Crystal, Method, "Shortest C-Ir distance (adsorbate C, surface Ir) [angstrom]", Length of the C–H bond in the adsorbed state [angstrom]
adsorbed CH on Ir(211), rev-vdW-DF2, 2.00, 1.10